Calculated properties

r2SCAN+rVV10//rev-vdW-DF2 gives CH$_{2}$CCHC(CH$_{2}$)OH adsorbed on Si-terminated PtSi(011) (axes b < a < c) (remark: the same calculation in rev-vdW-DF2 missed its lab check on binding energies) an adsorption Gibbs free energy ΔG$_{ads}$(T, p) at T = 200 °C and p = 10 Pa, harmonic approximation of -2.00 eV, an adsorption Gibbs free energy ΔG$_{ads}$(T, p) at T = 300 °C and p = 10 Pa, harmonic approximation of -1.70 eV and an adsorption Gibbs free energy ΔG$_{ads}$(T, p) at T = 400 °C and p = 10 Pa, harmonic approximation of -1.41 eV.

r2SCAN+rVV10//rev-vdW-DF2 predicts that SiI$_{4}$ adsorbed on Ni-terminated δ-Ni$_{2}$Si(100) (axes b < a < c) (remark: the same calculation in rev-vdW-DF2 missed its lab check on binding energies; some starts fell apart, so it may be short-lived) has an adsorption Gibbs free energy ΔG$_{ads}$(T, p) at T = 200 °C and p = 10 Pa, harmonic approximation of -0.81 eV, an adsorption Gibbs free energy ΔG$_{ads}$(T, p) at T = 300 °C and p = 10 Pa, harmonic approximation of -0.55 eV and an adsorption Gibbs free energy ΔG$_{ads}$(T, p) at T = 400 °C and p = 10 Pa, harmonic approximation of -0.29 eV.

rev-vdW-DF2 predicts that Zn_ad on Ir(111) (remark: this method missed its lab check on binding energies) has an adsorption Gibbs free energy ΔG$_{ads}$(T, p) at T = 200 °C and p = 10 Pa, harmonic approximation of -0.76 eV, an adsorption Gibbs free energy ΔG$_{ads}$(T, p) at T = 300 °C and p = 10 Pa, harmonic approximation of -0.56 eV and an adsorption Gibbs free energy ΔG$_{ads}$(T, p) at T = 400 °C and p = 10 Pa, harmonic approximation of -0.36 eV.

optB88-vdW//rev-vdW-DF2 predicts that Al(CH3)F2 adsorbed on Al-terminated Al3Ta(110) (remark: the same calculation in rev-vdW-DF2 missed its lab check on binding energies) has an adsorption Gibbs free energy ΔG$_{ads}$(T, p) at T = 200 °C and p = 10 Pa, harmonic approximation of -0.79 eV, an adsorption Gibbs free energy ΔG$_{ads}$(T, p) at T = 300 °C and p = 10 Pa, harmonic approximation of -0.52 eV and an adsorption Gibbs free energy ΔG$_{ads}$(T, p) at T = 400 °C and p = 10 Pa, harmonic approximation of -0.26 eV.

r2SCAN+rVV10//rev-vdW-DF2 predicts that H$_{2}$O$_{2}$ adsorbed on the Ni (111) facet (remark: the same calculation in rev-vdW-DF2 missed its lab check on binding energies) has an adsorption Gibbs free energy ΔG$_{ads}$(T, p) at T = 200 °C and p = 10 Pa, harmonic approximation of 0.37 eV, an adsorption Gibbs free energy ΔG$_{ads}$(T, p) at T = 300 °C and p = 10 Pa, harmonic approximation of 0.59 eV and an adsorption Gibbs free energy ΔG$_{ads}$(T, p) at T = 400 °C and p = 10 Pa, harmonic approximation of 0.81 eV.

optB88-vdW//rev-vdW-DF2 predicts that HF adsorbed on the Si-terminated TaSi$_{2}$(10$\bar{1}$2) surface (remark: the same calculation in rev-vdW-DF2 missed its lab check on binding energies) has an adsorption Gibbs free energy ΔG$_{ads}$(T, p) at T = 200 °C and p = 10 Pa, harmonic approximation of 0.68 eV, an adsorption Gibbs free energy ΔG$_{ads}$(T, p) at T = 300 °C and p = 10 Pa, harmonic approximation of 0.86 eV and an adsorption Gibbs free energy ΔG$_{ads}$(T, p) at T = 400 °C and p = 10 Pa, harmonic approximation of 1.04 eV.

RPBE//rev-vdW-DF2 gives Al(CH$_{3}$)$_{2}$Br adsorbed on the Mo (111) facet (remark: the same calculation in rev-vdW-DF2 missed its lab check on binding energies) an adsorption Gibbs free energy ΔG$_{ads}$(T, p) at T = 200 °C and p = 10 Pa, harmonic approximation of -0.74 eV, an adsorption Gibbs free energy ΔG$_{ads}$(T, p) at T = 300 °C and p = 10 Pa, harmonic approximation of -0.45 eV and an adsorption Gibbs free energy ΔG$_{ads}$(T, p) at T = 400 °C and p = 10 Pa, harmonic approximation of -0.16 eV.

optB88-vdW//rev-vdW-DF2 predicts that Ti(CH$_{3}$CH(CH$_{3}$)O)4 on Al-terminated Al$_{3}$Ti(110) (remark: the same calculation in rev-vdW-DF2 missed its lab check on binding energies) has an adsorption Gibbs free energy ΔG$_{ads}$(T, p) at T = 200 °C and p = 10 Pa, harmonic approximation of -1.56 eV, an adsorption Gibbs free energy ΔG$_{ads}$(T, p) at T = 300 °C and p = 10 Pa, harmonic approximation of -1.16 eV and an adsorption Gibbs free energy ΔG$_{ads}$(T, p) at T = 400 °C and p = 10 Pa, harmonic approximation of -0.77 eV.

RPBE//rev-vdW-DF2 predicts that Mo/N-terminated β-Mo$_{2}$N(001) with adsorbed C$_{2}$H$_{2}$ (remark: the same calculation in rev-vdW-DF2 missed its lab check on binding energies) has an adsorption Gibbs free energy ΔG$_{ads}$(T, p) at T = 200 °C and p = 10 Pa, harmonic approximation of -0.74 eV, an adsorption Gibbs free energy ΔG$_{ads}$(T, p) at T = 300 °C and p = 10 Pa, harmonic approximation of -0.50 eV and an adsorption Gibbs free energy ΔG$_{ads}$(T, p) at T = 400 °C and p = 10 Pa, harmonic approximation of -0.25 eV.

rev-vdW-DF2 predicts that SiH3N(C(CH3)(NCH3))(CH3) adsorbed on Si-terminated CoSi2(111) (remark: this method missed its lab check on binding energies) has an adsorption Gibbs free energy ΔG$_{ads}$(T, p) at T = 200 °C and p = 10 Pa, harmonic approximation of 0.42 eV, an adsorption Gibbs free energy ΔG$_{ads}$(T, p) at T = 300 °C and p = 10 Pa, harmonic approximation of 0.73 eV and an adsorption Gibbs free energy ΔG$_{ads}$(T, p) at T = 400 °C and p = 10 Pa, harmonic approximation of 1.03 eV.

optB88-vdW//rev-vdW-DF2 gives an adsorbed I atom on γ-TiAl(110) with Al termination (remark: the same calculation in rev-vdW-DF2 missed its lab check on binding energies) an adsorption Gibbs free energy ΔG$_{ads}$(T, p) at T = 200 °C and p = 10 Pa, harmonic approximation of -1.63 eV, an adsorption Gibbs free energy ΔG$_{ads}$(T, p) at T = 300 °C and p = 10 Pa, harmonic approximation of -1.42 eV and an adsorption Gibbs free energy ΔG$_{ads}$(T, p) at T = 400 °C and p = 10 Pa, harmonic approximation of -1.22 eV.

RPBE//rev-vdW-DF2 gives CH$_{3}$CCC(CH$_{3}$)O adsorbed on Ru/Si-terminated CsCl-type RuSi(110) (remark: the same calculation in rev-vdW-DF2 missed its lab check on binding energies) an adsorption Gibbs free energy ΔG$_{ads}$(T, p) at T = 200 °C and p = 10 Pa, harmonic approximation of 0.50 eV, an adsorption Gibbs free energy ΔG$_{ads}$(T, p) at T = 300 °C and p = 10 Pa, harmonic approximation of 0.83 eV and an adsorption Gibbs free energy ΔG$_{ads}$(T, p) at T = 400 °C and p = 10 Pa, harmonic approximation of 1.15 eV.